compound, symmetry, functional, result
Y2CBr2, R-3m, rev-vdW-DF2, density 4.92 g/cc; energy above the lowest-energy combination of other phases -40 meV per atom
CdSn5P4, I4/m, DFT (PBEsol), E_form 0.02 eV per atom